Computed values

r2SCAN predicts that a Ga atom (bonded to 3 O; to 4 O without the defect; 1.84 Å from the defect) at an O vacancy (charge 0; the missing O was bonded to 2 Ga and 1 Zn; nearest metals Zn at 1.5 Å, Ga at 1.6 Å, Ga at 1.8 Å, Ga at 3.1 Å and Ga at 3.3 Å) in amorphous ternary oxide containing gallium and zinc in a mole ratio of 2 to 1 (remark: such values missed their lab check; a learned potential made the glass) has a gallium-71 quadrupolar coupling C_Q of 21.9 MHz and an electric-field-gradient (EFG) asymmetry η of 0.74.
r2SCAN gives a Ga atom (neighbours O at 1.82, 1.84, 1.85 and 1.87 Å; nearest metal Ga at 3.01 Å; 2.05 Å from the defect) at an O vacancy (charge +2; the missing O was bonded to 1 In and 2 Ga; nearest metals Ga at 2.0 Å, Ga at 2.1 Å, In at 2.2 Å, Ga at 3.3 Å and Ga at 3.5 Å) in amorphous In-Ga oxide (In:Ga = 1:2) (remark: such values missed their lab check; a learned potential made the glass) a gallium-71 quadrupolar coupling C_Q of 15.8 MHz and an electric-field-gradient (EFG) asymmetry η of 0.44.
r2SCAN gives a Ga atom (with a share of the trapped electrons; neighbours O at 1.84, 1.87 and 1.98 Å; nearest metal Ga at 2.43 Å; 1.54 Å from the defect) at an O vacancy holding one H (charge -1; as H on metal; the missing O was bonded to 3 Ga; nearest metals Ga at 1.5 Å, Ga at 1.5 Å, Ga at 1.8 Å, Ga at 3.3 Å and Ga at 3.5 Å) in amorphous ternary oxide containing gallium and zinc in a mole ratio of 5 to 1 (remark: such values missed their lab check; a learned potential made the glass; metals trap two of the electrons) a gallium-71 quadrupolar coupling C_Q of 20.6 MHz and an electric-field-gradient (EFG) asymmetry η of 0.74.
r2SCAN gives a Ga atom (bonded to 5 O at 1.88 to 2.09 Å) in amorphous In-Ga-Zn oxide (In:Ga:Zn = 1:4:1) (defect-free, quenched sample 7) (remark: such values missed their lab check; a learned potential made the glass) a gallium-71 quadrupolar coupling C_Q of -23.5 MHz and an electric-field-gradient (EFG) asymmetry η of 0.59.
r2SCAN predicts that a Ga atom (bonded to 6 O; to 5 O without the defect; 2.70 Å from the defect) at interstitial H (charge -1; as a hydroxyl; nearest metals Ga at 2.4 Å, Ga at 2.5 Å, Ga at 2.7 Å, Ga at 3.3 Å and Ga at 3.3 Å) in glassy Ga2O3 (remark: such values missed their lab check; a learned potential made the glass; metals trap two of the electrons; includes a lasting rearrangement of the glass) has a gallium-71 quadrupolar coupling C_Q of -6.0 MHz and an electric-field-gradient (EFG) asymmetry η of 0.59.
LAK on r2SCAN geometries gives a Ga atom (neighbours O at 1.81, 1.83 and 1.88 Å; H at 1.60 Å; nearest metal Zn at 2.89 Å; 1.53 Å from the defect) at an O vacancy holding two H (charge +2; as one H on metal and a hydroxyl; the missing O was bonded to 2 Ga and 1 Zn; nearest metals Ga at 1.5 Å, Zn at 2.4 Å, Ga at 2.5 Å, Zn at 3.1 Å and Zn at 3.3 Å) in amorphous ternary oxide containing gallium and zinc in a mole ratio of 1 to 1 (remark: such values missed their lab check; a learned potential made the glass) a gallium-71 quadrupolar coupling C_Q of -10.2 MHz and an electric-field-gradient (EFG) asymmetry η of 0.81.
HSE06 on r2SCAN geometries gives a Ga atom (bonded to 5 O; 2.31 Å from the defect) at interstitial H (charge +1; as a hydroxyl; nearest metals Ga at 2.3 Å, Ga at 2.6 Å, In at 2.6 Å, In at 3.0 Å and Ga at 3.0 Å) in amorphous 2:3:1 indium-gallium-zinc oxide (remark: such values missed their lab check; a learned potential made the glass) a gallium-71 quadrupolar coupling C_Q of 11.9 MHz.
HSE06 on r2SCAN geometries predicts that a Ga atom (bonded to 5 O; 3.72 Å from the defect) at an O vacancy (charge 0; the missing O was bonded to 2 Ga and 2 Zn; nearest metals Zn at 1.5 Å, Ga at 1.5 Å, Zn at 2.3 Å, Ga at 2.3 Å and Ga at 3.5 Å) in amorphous In-Ga-Zn oxide (In:Ga:Zn = 1:3:2) (remark: such values missed their lab check; a learned potential made the glass) has a gallium-71 quadrupolar coupling C_Q of -17.3 MHz.
HSE06 on r2SCAN geometries predicts that a Ga atom (bonded to 4 O; 2.99 Å from the defect) at an O vacancy (charge +2; the missing O was bonded to 1 In and 2 Ga; nearest metals Ga at 2.0 Å, In at 2.1 Å, In at 2.8 Å, Ga at 3.0 Å and Ga at 3.1 Å) in InGaZnO4 quenched into the amorphous state at 270 K ps⁻¹ (remark: such values missed their lab check; a learned potential made the glass; the sign means little, as η is near 1) has a gallium-71 quadrupolar coupling C_Q of 19.2 MHz.
r2SCAN gives a Ga atom (bonded to 4 O; 3.88 Å from the defect) at interstitial H (charge -1; as a hydroxyl; nearest metals Ga at 2.3 Å, Ga at 2.5 Å, In at 2.6 Å, Ga at 2.6 Å and In at 2.9 Å) in amorphous ternary oxide containing indium and gallium in a mole ratio of 1 to 1 (remark: such values missed their lab check; a learned potential made the glass; metals trap two of the electrons, and in HSE06 such forms are almost never as stable as charge +1; includes a lasting rearrangement of the glass; the sign means little, as η is near 1) a gallium-71 quadrupolar coupling C_Q of -12.9 MHz and an electric-field-gradient (EFG) asymmetry η of 0.99.
r2SCAN predicts that a Ga atom (bonded to 4 O; 2.82 Å from the defect) at interstitial H (charge -1; as a hydroxyl; nearest metals Ga at 2.5 Å, Ga at 2.6 Å, Ga at 2.8 Å, Ga at 3.0 Å and Ga at 3.2 Å) in amorphous ternary oxide containing indium and gallium in a mole ratio of 1 to 5 (remark: such values missed their lab check; a learned potential made the glass; metals trap two of the electrons, and in HSE06 such forms are almost never as stable as charge +1; includes a lasting rearrangement of the glass) has a gallium-71 quadrupolar coupling C_Q of 12.0 MHz and an electric-field-gradient (EFG) asymmetry η of 0.16.